[r2SCAN+D3(BJ)] Sn3ZnO4 [No. 107], uniaxial [001] strain of +1% (remark: doubtful: the k-points may have missed a band edge, or a crossing of bands): theoretical minimum direct energy gap = 2.283 eV